At the HSE06 on r2SCAN geometries level, an O atom (neighbours Ga at 2.03 Å (which has 5 O), In at 2.04 Å (4 O), In at 2.22 Å (6 O); 2.34 Å from the defect) at an O vacancy (charge +2; the missing O was bonded to 2 In and 1 Ga; nearest metals In at 2.3 Å, In at 2.5 Å, Ga at 3.0 Å, In at 3.2 Å and Ga at 3.4 Å) in amorphous InGaZnO4 (remark: such values missed their lab check; a learned potential made the glass) shows a C_Q (e²qQ/h) of ¹⁷O of 4.81 MHz and an EFG asymmetry parameter η of 0.71. According to LAK on r2SCAN geometries, an O atom (bonded to 1 In and 2 Ga; 3.17 Å from the defect) at an O vacancy (charge +2; the missing O was bonded to 1 In and 2 Ga; nearest metals Ga at 1.9 Å, In at 2.5 Å, Ga at 2.7 Å, In at 3.4 Å and Ga at 3.5 Å) in In-Ga-O in the amorphous phase (In:Ga at. ratio 1:1) (remark: such values missed their lab check; a learned potential made the glass; includes a lasting rearrangement of the glass) has a C_Q (e²qQ/h) of ¹⁷O of 4.35 MHz.